First-principles data

AlCrF5 [Cmmm] by r²SCAN+U → formation enthalpy -3.3 eV atom⁻¹
Li2Al2SeS3 [Pc] by DFT-r2SCAN → formation enthalpy -1.4 eV atom⁻¹
TlLuS2 [P6_3/mmc] by r²SCAN+rVV10 → formation enthalpy -1.7 eV atom⁻¹
Na2TiTeO6 [R3] by DFT-PBE → formation enthalpy -1.9 eV atom⁻¹
skutterudite NiAs3 by DFT-r2SCAN → formation enthalpy -0.2 eV atom⁻¹
Ca3MgCo2Ni6 [Pm] by DFT-r2SCAN → formation enthalpy -0.1 eV atom⁻¹
B3SeS4 [P1] by HSE06+D3 → formation enthalpy -0.4 eV atom⁻¹
Na4FeAu3O8 [C2/m] by r²SCAN+U → formation enthalpy -1.1 eV atom⁻¹
V2F5 [C2/c] by r²SCAN+U → formation enthalpy -3.1 eV atom⁻¹
LiCoN [Pmma] by DFT-r2SCAN → formation enthalpy -0.2 eV atom⁻¹
LiNiF3 [R3c] by r²SCAN+U → formation enthalpy -2.6 eV atom⁻¹
Bi2Ni6O11 [P-1] by r²SCAN+U → formation enthalpy -1.1 eV atom⁻¹